Simulation summary

BPSG (Si28B6P4O75 model, Si:B:P = 14:3:2), reaction P=O + H2O → P(OH)-OH of one molecule with one P=O bond, reaction at one representative 1.45 Å bond, the attacked phosphorus lying 1.45, 1.56, 1.57 and 1.61 Å from its four bonded O atoms, the double-bonded oxygen joined to 1 P by r2SCAN on r2SCAN+rVV10 geometries (remark: the same calculation in r2SCAN+rVV10 missed its lab check on reaction energies; the glass is a bond-switching model) → E(product) − E(empty glass) − E(free molecule) 0.06 eV
(111) surface of iridium with 25% of its fcc hollows occupied by oxygen in a 2×2 superstructure, F atom (bonded to Ir of the surface) of adsorbed atomic F, areal coverage of 0.98 per square nanometer by PBEsol ΔSCF on r2SCAN+rVV10 geometries (remark: its lab check passed, but had no case like this) → binding energy E_b of the fluorine 1s level with respect to the Fermi energy after calibration to one experimental line 682.03 eV
gas-phase ligand exchange Cu(iPr-amd) + AlH(CH3)2 → CuH + Al(iPr-amd)(CH3)2, iPr-amd: N,N'-diisopropylacetamidinate by ωB97X-D3(BJ) → ΔS_r(T = 298 K, P = 1 bar) -41.2 J/(mol K), zero-point energy correction to the reaction enthalpy 0.3 kJ/mol
gaseous Ru(PhEt), name: (ethylbenzene)ruthenium by ωB97M-V//ωB97X-D3(BJ) → multiplicity of the electronic ground state 3
wurtzite gallium(III) nitride, Ga-site vacancy complexed with Mg on the Ga site, charge -1, spin 3/2, about C1 symmetry, nucleus: Ga with 4 N at 1.89 to 1.97 Å, 1.89 Å from the atom with the most spin by r2SCAN on HSE06 geometries (remark: the isotropic part lacks core polarization; in a test radical the isotropic part was over 25% off the all-electron value) → Fermi contact term for ⁶⁹Ga -37.3 MHz, anisotropic part (A∥ − a_iso)/2 of the ⁶⁹Ga hyperfine interaction 0.52 MHz
TiCpN adsorbed on N/Ti-terminated TiN(100) by rev-vdW-DF2 (remark: this method missed its lab check) → formation energy w.r.t. Ti(s) + CH4(g) + NH3(g) + H2(g) 4.37 eV
BMe3 adsorbed on hydroxylated α-Al2O3(0001), with 15.3 bridging OH per nm², intact molecule, surface coverage 0.73 nm^-2 by ωB97M-V//r2SCAN+rVV10 (remark: not checked against measurements) → adsorption energy (negative if bound) -0.60 eV
amorphous In-Ga-Zn oxide (In:Ga:Zn = 1:1:4), O atom (bonded to 2 In and 2 Zn; 3.54 Å from the defect) at an O vacancy (charge 0; the missing O was bonded to 2 In and 2 Zn; nearest metals In at 1.8 Å, In at 2.2 Å, Zn at 2.4 Å, Zn at 3.0 Å and Zn at 3.4 Å) by HSE06 on r2SCAN geometries (remark: such values missed their lab check; a learned potential made the glass; it may ionize in a larger cell) → ¹⁷O quadrupolar coupling constant C_Q 2.45 MHz
splitting of surface-bound AlH2(N(CH3)3) into surface-bound AlH2 and N(CH3)3 fragments on the (111) face of rhodium by optB88-vdW//rev-vdW-DF2 (remark: this method puts whole depositions too far uphill; a bond is so stretched that an adsorbate may be little more than its pieces) → reaction energy for separately adsorbed reactants and products 0.32 eV
ruthenium metal [#194], tensile loading in the [10-10] direction, uniaxial stress state by RPBE (remark: not checked against measurements) → nominal tensile strain at the stress maximum 16.2 %
vanadium [#229], Fuchs–Sondheimer p = 0, no grain-boundary scattering, averaged over orientations by PBEsol + a Boltzmann size-effect model (remark: the mean free path is too short for Boltzmann transport to be reliable) → thin-film resistivity at 295 K and 5 nm thickness 26.2 μΩ cm, thin-film resistivity at 295 K and 10 nm thickness 24.5 μΩ cm, thin-film resistivity at 295 K and 20 nm thickness 23.8 μΩ cm, thin-film resistivity at 295 K and 50 nm thickness 23.3 μΩ cm
gas-phase dissociation PH2(iPr)⁺ → PH(iPr) + H⁺ by ωB97M-V//ωB97X-D3(BJ) (remark: not checked against measurements) → ΔE of dissociation at 0 K 8.22 eV
gaseous Ga2(C5H10N)2H4 in the saturated vapor over solid Ga2(C5H10N)2H4 (C5H10N has SMILES C1CC[N-]CC1), molecular crystal in the P21/c structure, primitive cell of 2 formula units by PBE0-D4//rev-vdW-DF2 (remark: the same calculation in rev-vdW-DF2 missed its lab check on differences between like compounds; melting and decomposition are ignored; this method overstates metal-organics' vapor pressures, on average over tenfold) → vapour-phase mole fraction at the temperature where the vapour pressure reaches 1 Torr 1
clean molybdenum (110) surface, ordered monolayer of the thiol C10H5F17S (R-SH → RS* + ½ H2, R = 1H,1H,2H,2H-perfluorodecyl), molecular coverage 3.58 nm⁻², 1 per periodic cell by optB88-vdW on rev-vdW-DF2 geometries (remark: not checked against measurements) → monolayer formation energy per molecule from the uncoated substrate and the vapor (negative values favorable) -3.48 eV
the reaction SiCl2I* → SiCl2* + I* on Ru/Si-terminated CsCl-type RuSi(110) by RPBE//rev-vdW-DF2 (remark: not checked against measurements) → reaction energy for separately adsorbed reactants and products -0.13 eV
In-Ga-Zn oxide (amorphous, 3:2:1 metal atomic ratio), In atom (bonded to 6 O at 2.05 to 2.39 Å), quenched sample no. 1, free of defects by r2SCAN with semicore states (remark: such values missed their lab check, which had only other elements; a learned potential made the glass) → ¹¹⁵In quadrupole coupling C_Q (eQV_zz/h) -221 MHz
the gas-phase dissociative ionization e⁻ + Ta(CF3)Cl4 → TaCl4⁺ + CF3 + 2 e⁻ by r2SCAN-D4//ωB97X-D3(BJ) (remark: not checked against measurements) → 0 K thermochemical limit for the reaction 9.13 eV
CH3NH2 adsorbed on the Co(0001) surface by r2SCAN+rVV10//rev-vdW-DF2 (remark: the same calculation in rev-vdW-DF2 missed its lab check on binding energies) → harmonic ΔG_ads at 200 °C, 10 Pa 0.08 eV, harmonic ΔG_ads at 300 °C, 10 Pa 0.33 eV, harmonic ΔG_ads at 400 °C, 10 Pa 0.57 eV
SiH3* on Pt(111), supercell area of 1.29 nm² by rev-vdW-DF2 → work function Φ at 0.8 nm⁻² 5.83 eV, mean atoms-in-molecules (Bader) net charge per adsorbate at 0.8 per square nanometre 0.56 e, work function Φ at 1.6 nm⁻² 5.75 eV, mean atoms-in-molecules (Bader) net charge per adsorbate at 1.6 per square nanometre 0.56 e, work function Φ at 2.3 nm⁻² 5.68 eV, mean atoms-in-molecules (Bader) net charge per adsorbate at 2.3 per square nanometre 0.56 e
interstitial Ru in a-SiN:H with 20 at.% H, defect charge -1, E_F at mid-gap, mean over cells (lowest-energy site in each) by DD-PBE0 on r2SCAN geometries (remark: not checked against measurements; the glass is a bond-switching model; the glass settled further in some cells) → solution energy relative to an isolated Ru atom -2.97 eV
180°-twisted MoSe2-on-WSe2 bilayer with eclipsed cations and staggered anions (AbA CbC), registry given from bottom to top, anions as capital letters, strained to the same lattice parameter, out-of-plane external E-field D/ε0, upward taken as positive, nuclei clamped by r2SCAN+rVV10 (remark: not checked against measurements) → energy relative to AbA BaB stacking at -2 V/nm 21.45 meV per unit cell, energy relative to AbA BaB stacking at -1 V/nm 21.45 meV per unit cell, energy relative to AbA BaB stacking at -0.4 V/nm 21.45 meV per unit cell, energy relative to AbA BaB stacking at 0 V/nm 21.45 meV per unit cell, energy relative to AbA BaB stacking at 0.4 V/nm 21.44 meV per unit cell, energy relative to AbA BaB stacking at 1 V/nm 21.44 meV per unit cell
amorphous InGaZnO4, O atom (neighbours Zn at 1.90 Å (which has 4 O), Zn at 1.97 Å (5 O), In at 2.11 Å (6 O), Zn at 2.26 Å (5 O)), defect-free, quenched sample 3, 1 eV broadening, energy scale calibrated to ZnO's measured peak by r2SCAN with half a core hole (remark: not checked against measurements; a learned potential made the glass) → O K-edge absorption intensity at the top of peak 1 of 3 (as a cross section) 0.91 Mb, O K-edge absorption cross section at the 2nd of 3 peaks 1.17 Mb, O K-edge NEXAFS cross section at the 3rd of 3 maxima 0.82 Mb
non-crystalline In-Zn oxide of metal composition In:Zn = 1:1, In atom (bonded to 5 O; 3.52 Å from the defect) at interstitial H (charge +1; as a hydroxyl; nearest metals Zn at 2.5 Å, In at 2.6 Å, In at 2.6 Å, Zn at 2.6 Å and Zn at 2.9 Å) by DFT (r2SCAN) (remark: such values missed their lab check, which had only other elements; a learned potential made the glass; includes a lasting rearrangement of the glass) → ¹¹⁵In quadrupole coupling C_Q (eQV_zz/h) -99 MHz, EFG asymmetry parameter η 0.71
interstitial hydrogen at the coincidence boundary between RuAl(110) and the Ti-terminated TiN(111) surface, one solute atom per 1.64 nm², with TiN strained 1.7% and -1.2% to fit a 13:21 surface-cell match at 11.3° rotation by DFT (r2SCAN) (remark: this method missed its lab check; an idealized interface, with no sites tried inside the TiN; the conductor would break within itself first) → ΔW_sep per solute atom (Rice-Wang), solute on the TiN fracture surface, negative for embrittlement -1.05 eV, change in Griffith work of interfacial separation due to the solute, per unit area, solute on the TiN free surface after cleavage -0.10 J/m^2
gaseous GeH(NH2), name: amidohydridogermanium by CCSD(T)//ωB97X-D3(BJ) (remark: not checked against measurements) → IE_v 9.14 eV, adiabatic ionisation potential (AIP) 8.76 eV, adiabatic EA 0.14 eV, VDE of the anion 0.39 eV
C54 TiGe2 [Fddd], with a the shortest axis and c the longest by hybrid DFT (HSE06) (remark: not checked against measurements) → specific Sharvin conductance, (001) plane 0.470 ×10¹⁵ S/m², specific Sharvin conductance, (100) plane 0.553 ×10¹⁵ S/m², specific Sharvin conductance, (010) plane 0.479 ×10¹⁵ S/m², specific Sharvin conductance, (110) plane 0.534 ×10¹⁵ S/m², specific Sharvin conductance, (101) plane 0.526 ×10¹⁵ S/m², specific Sharvin conductance, (011) plane 0.517 ×10¹⁵ S/m²
Si(110):H, reaction GeH2(g) + H* → GeH3* (insertion in a surface bond) at a surface Si atom, 1.25 nm² supercell by transition-state theory on ωB97M-V//r2SCAN+rVV10 with a CCSD(T) cluster correction (remark: not checked against measurements) → lg(r/s⁻¹) per free surface site, gas → TS, 1 Torr, 800 °C 4.3, lg(r/s⁻¹) per free surface site, gas → TS, 1 Torr, 1000 °C 4.2, log10[k(400 °C)/s⁻¹], starting from the adsorbed state 11.2, log10[k(600 °C)/s⁻¹], starting from the adsorbed state 11.6, log10[k(800 °C)/s⁻¹], starting from the adsorbed state 11.9, log10[k(1000 °C)/s⁻¹], starting from the adsorbed state 12.0
SiBCN (amorphous, 8 at% H, model formula Si28B24N54C8H10), reaction B-C + NH3 → B-NH2 + H-C of one molecule with one B-C bond, at one 1.62 Å bond picked as typical, with the attacked B bonded to 2 N and 1 C, and the leaving C to 3 B and 1 Si at angles of 104°, 113° and 133° to the bond, before the molecule comes by r2SCAN+rVV10 (remark: the glass is a bond-switching model) → attacked-B Bader charge 2.14 e, Bader charge on the leaving C atom -2.61 e
TS2 structure on the Si–O cleavage pathway of SiF3-OSi(OH)3 (a molecular model of SiO2) reacting with H3PO4 in water, 3 further explicit waters, etchant at 1 mol/L, associative path; at this point: Si-O forms by B3LYP-D4/C-PCM → d(Si–O) for the bond to the leaving group 1.661 angstrom, unsigned wavenumber of the imaginary mode 69 cm-1, forming Si–O bond distance 2.840 angstrom, angle between the incoming and leaving groups at the reaction center 75 deg
gas-phase reaction Pb(NMe2) → Pb + NMe2 by a collision-limit estimate on CCSD(T)//PBE0-D3(BJ) (remark: not checked against measurements; spin-orbit coupling is treated only roughly) → upper bound on log10(k∞/s⁻¹) at 200 °C -0.1, upper bound on log10(k∞/s⁻¹) at 300 °C 2.7, upper bound on log10(k∞/s⁻¹) at 400 °C 4.6
m-phase HfO2 (space group P21/c) with 12.5% Si on the cation sublattice in a clustered, adjacent-site configuration, σ = 0, Hf28Si4O64 supercell by DFT (PBEsol) (remark: not checked against measurements; the monoclinic phase is strongly distorted) → orientationally averaged ε_∞ 4.82
amorphous Ta2O5 with 4.7 OH/nm², reaction O-H* + Hf(MeCp)2Me2 → O-Hf(MeCp)Me2* + MeCpH (Hf(MeCp)2Me2 = dimethylbis(methylcyclopentadienyl)hafnium), surface cell area 1.27 nm² by HSE06-D3(BJ)//r2SCAN+rVV10 (remark: r2SCAN+rVV10 missed its lab check on barriers; one patch of a glass that a learned potential made; the slab has a lower form) → activation energy E_a referenced to the adsorbed state 1.49 eV, energy of the transition state with respect to the separated reactants -0.21 eV